First-principles data

alpha-Al$_{2}$O$_{3}$, silver substituting for aluminum, charge -2, atom: Al with 6 O at 1.87 to 1.95 Å, 3.0 Å from the defect / r²SCAN / ground-state Bader charge of Al: 2.51 e / change in Al Bader charge relative to the perfect crystal: 0.00 e